Calculated properties

- rhombohedral AlC3HfTi5 (R3m, no. 160), Zr substitutional on Hf (Zr_{Hf}), sublattice concentration 1/4: DFT-r2SCAN substitution energy E_sub 0.0 eV
- orthorhombic Pt3Si (Pnma, no. 62), Cu substitutional on Pt (Cu_{Pt}) (site 2 of 2), sublattice concentration 1/24: DFT-PBEsol substitution energy E_sub 0.5 eV
- trigonal Al3Cu2 (P-3m1, no. 164), Pb substitutional on Cu (Pb_{Cu}), sublattice concentration 1/12: PBEsol+D3(BJ) (remark: doubtful: it includes the strain energy of another functional's geometry) substitution energy E_sub 3.4 eV
- hexagonal S8Ta2VW (P-6m2, no. 187), Bi substitutional on Ta (Bi_{Ta}), sublattice concentration 1/6: HSE06+D3(BJ) (remark: doubtful: it includes the strain energy of another functional's geometry) substitution energy E_sub 5.8 eV
- Hf2RuRh (Fm-3m), Ag substituting for Rh, 1 in 8: MS-PBEl (remark: doubtful: it includes the strain energy of another functional's geometry) substitution energy E_sub 1.9 eV
- Rb2Cd5As4 (Cmcm), Ag substituting for Cd (site 3 of 3), 1 in 20: DFT-HSE06 substitution energy E_sub 1.0 eV
- monoclinic tritin tetraoxide (Sn3O4) (P21/c, no. 14), Pb substitutional on Sn (Pb_{Sn}) (3-fold site), sublattice concentration 1/12: optB88-vdW (remark: doubtful: it includes the strain energy of another functional's geometry) substitution energy E_sub 0.4 eV
- trigonal Mg3Nb6O11 (P-3m1, no. 164), Al substitutional on Mg (Al_{Mg}) (6-fold site), sublattice concentration 1/6: DFT (LDA) (remark: doubtful: it includes the strain energy of another functional's geometry) substitution energy E_sub 0.3 eV
- Sc4Rh2Ga (R-3m), Al substituting for Ga, 1 in 4: r2SCAN+SOC substitution energy E_sub 0.4 eV
- TiMo11 (C2/m), Hf substituting for Mo (site 4 of 5), 1 in 33: DFT-r2SCAN substitution energy E_sub 0.1 eV
- orthorhombic Al2B2Ru3 (Cmmm, no. 65), Si substitutional on Al (Si_{Al}), sublattice concentration 1/10: DFT-r2SCAN substitution energy E_sub 0.6 eV
- SnPtS3Te (P3m1), Br substituting for S (site 2 of 3), 1 in 12: DFT-HSE06 (remark: doubtful: it includes the strain energy of another functional's geometry) substitution energy E_sub 1.0 eV